- the aqueous conversion of [TiCl(OH)4]⁻ (trigonal bipyramidal, singlet) to [TiOCl(OH)2]⁻ (tetrahedral, singlet), balanced by liquid water: LC-ωPBE-D3(BJ)/SMD//B3LYP-D4 with no outer waters (remark: not checked against measurements) ΔG° at 25 °C -9.7 kJ mol⁻¹
- neutral Sb atom interacting with a neutral I atom in vacuum, lowest electronic state found, relative to the separated-atom limit: scalar-relativistic Hartree-Fock (remark: not checked against measurements) pair interaction energy at an interatomic distance of 1.4 Å 66.99 eV, pair interaction energy at an interatomic distance of 1.5 Å 46.59 eV, pair interaction energy at an interatomic distance of 1.6 Å 32.24 eV, pair interaction energy at an interatomic distance of 1.8 Å 14.71 eV, pair interaction energy at an interatomic distance of 2 Å 5.869 eV, pair interaction energy at an interatomic distance of 2.2 Å 1.591 eV
- reaction Ti(NH2)CpCl3* → TiCpCl3* + NH2* on N/Ti-terminated TiN(100): RPBE//rev-vdW-DF2 (remark: this method puts whole depositions too far uphill) reaction energy at infinite separation of the adsorbed species 0.71 eV
- C6H6 on Si-terminated t-WSi2(112), A = 1.66 nm²: optB88-vdW//rev-vdW-DF2 (remark: not checked against measurements; a forced packing, past saturation; lies above a mixture of thinner and denser layers in rev-vdW-DF2) average adsorption energy per adsorbate at a coverage of 3.0 nm⁻² (negative if bound) -0.08 eV
- tetragonal barium titanate, Cu at the Ba position: r2SCAN (remark: the perfect host is probably unstable at 0 K) Bader charge of the Cu atom in charge state +1 1.27 e, Bader charge of the Cu atom in charge state 0 1.13 e, Bader charge of the Cu atom in charge state -1 0.78 e
- 3C-silicon carbide, Ag at the Si position, charge state 0, 3 unpaired spins, defect concentration 1e20 cm⁻³: r2SCAN + T-matrix and Boltzmann transport (remark: this method missed its lab check; leaves out scattering by the defect's spin or reorientation) avg. phonon-defect scattering rate (ΔIFC only, f = 2 THz) 0.12 ns⁻¹, avg. phonon-defect scattering rate (ΔIFC only, f = 3 THz) 0.71 ns⁻¹, avg. phonon-defect scattering rate (ΔIFC only, f = 4 THz) 3.0 ns⁻¹, avg. phonon-defect scattering rate (ΔIFC only, f = 6 THz) 67 ns⁻¹, avg. phonon-defect scattering rate (ΔIFC only, f = 8 THz) 120 ns⁻¹, avg. phonon-defect scattering rate (ΔIFC only, f = 12 THz) 83 ns⁻¹
- fully strained (unrelaxed in-plane) epitaxial Mo layer on W(110), 1 monolayer: r2SCAN+rVV10 work function 4.66 eV, shortest distance between the first layer and substrate W atoms 2.65 Å, Bader atomic charge averaged over the first layer -0.03 e, abs(ms) per atom in the topmost layer, Hirshfeld partitioning 0.00 μB, d-band center of the top layer relative to the Fermi level -0.18 eV
- aqueous cleavage of the Si-O bond of Si(OH)3-OSiH3 (a cluster model of SiO2) by water (helped by NH4⁺), with 3 extra explicit water molecules and 1 M etchant, via an associative route: PBE0-D3(BJ)/SMD//B3LYP-D4 (remark: this method missed its lab check; the change with temperature is unreliable) base-10 logarithm of the per-bond Eyring rate in s⁻¹ at 80 °C and an etchant concentration of 1 mol L⁻¹ -1.1